Simulation summary

Calculations on Mg on Ga's site with added H near the interface of Si3N4 on the polar faces of GaN (5.9 Å into the GaN from interface 1, the Ga face, (0001), of GaN against Si3N4) with HISS (remark: one site in one model; shallow levels aren't counted) yield a stable charge from the valence band maximum to the conduction band minimum of GaN of 0.00 e.